Q: What does DD-r²SCAN + one-dimensional multiphonon theory with HSE06 coupling give for an Al vacancy (VAl) in theta-Al2O3 [C2/m] (Al site with 4 O ligands, mean bond length 1.77 Å, net spin moment 2 μB when the charge is -1 and 1 μB when it is -2, metastable geometry at charge -1) (remark: from an extrapolated curve; near or past the s-wave limit, so it only shows fast capture; depends on where the coupling is taken; such values missed their lab check badly, and real capture can be far faster)?
A: The σ_p (direct multiphonon, 300 K, q = -2) is 2.6e-14 cm².

Q: What does HSE06 + one-dimensional multiphonon theory give for Cu replacing Ti (CuTi) in anatase TiO2 [I41/amd] (M_tot = 3 μ_B at q = 0, M_tot = 2 μ_B at q = -1) (remark: the same atoms are lower as another defect; the host also self-traps holes; from an extrapolated curve; near or past the s-wave limit, so it only shows fast capture; such values missed their lab check badly, and real capture can be far faster)?
A: The σ_p (direct multiphonon, 300 K, q = -1) is 2e-14 cm², the σ_p (direct multiphonon, 150 K, q = -1) is 4e-14 cm², the σ_p (direct multiphonon, 450 K, q = -1) is 1.3e-14 cm², the hole trapping coefficient at room temperature via direct multiphonon emission, trap charge state -1 prior to capture is 1.9e-07 cm³/s and the thermal activation energy of σ_p near 300 K, hole capture by the defect in charge state -1 is -0.03 eV.

Task: estimate the HISS + one-dimensional multiphonon theory with HSE06 coupling result for Mn replacing Ti (MnTi) in tetragonal TiSrO3 (M_tot = 4 μ_B at q = -1, M_tot = 5 μ_B at q = -2) (remark: the carrier changes its orbital on the way; depends on the cell's size; may include a distortion of the host itself; from an extrapolated curve; other routes probably dominate; such values missed their lab check badly, and real capture can be far faster).
Answer: σ_p (direct multiphonon, 300 K, q = -2) 2.7e-20 cm²

Task: estimate the HSE06 + one-dimensional multiphonon theory result for Nb replacing Ge (NbGe) in rutile GeO2 [P42/mnm] (M_tot = 0 μ_B at q = +1, M_tot = 1 μ_B at q = 0) (remark: other routes probably dominate; such values missed their lab check badly, and real capture can be far faster).
Answer: σ_n (direct multiphonon, 300 K, q = +1) 2.3e-15 cm², σ_n (direct multiphonon, 150 K, q = +1) 4.8e-15 cm², σ_n (direct multiphonon, 450 K, q = +1) 1.5e-15 cm², nonradiative electron capture coefficient at room temperature, direct multiphonon emission, for a center initially in charge state +1 5.2e-08 cm³/s and E_σ for electron capture near 300 K, initial charge state q = +1 -0.03 eV

Task: estimate the r²SCAN + one-dimensional multiphonon theory with HSE06 coupling result for O replacing As (OAs) in GaAs (M_tot = 0 μ_B at q = +1, M_tot = 1 μ_B at q = 0) (remark: one charge is never the lowest (negative U); near or past the s-wave limit, so it only shows fast capture; such values missed their lab check badly, and real capture can be far faster).
Answer: σ_n (direct multiphonon, 300 K, q = +1) 4.9e-13 cm²

Q: What does HISS + one-dimensional multiphonon theory with HSE06 coupling give for Ir replacing Sn (IrSn) in rutile SnO2 [P42/mnm] (M_tot = 1 μ_B at q = +2, M_tot = 2 μ_B at q = +1) (remark: depends on where the coupling is taken; such values missed their lab check badly, and real capture can be far faster)?
A: The σ_p (direct multiphonon, 300 K, q = +1) is 4.3e-20 cm².

Q: What does HISS + one-dimensional multiphonon theory with HSE06 coupling give for Zr replacing Hf (ZrHf) in ferroelectric orthorhombic HfO2 (M_tot = 0 μ_B at q = 0, M_tot = 1 μ_B at q = -1) (remark: from an extrapolated curve; such values missed their lab check badly, and real capture can be far faster)?
A: The σ_n (direct multiphonon, 300 K, q = 0) is 4.1e-15 cm².

Task: estimate the r²SCAN + one-dimensional multiphonon theory with HSE06 coupling result for Al on N's site in wurtzite AlN [P63mc] (net spin 0 μB at charge +4 and 1 μB at charge +3) (remark: the same atoms are lower as another defect; one charge is never the lowest (negative U); an unsure charge correction; one vibration describes it poorly; the repulsion is overstated; such values missed their lab check badly, and real capture can be far faster).
Answer: σ_p (direct multiphonon, 300 K, q = +3) 4.6e-24 cm²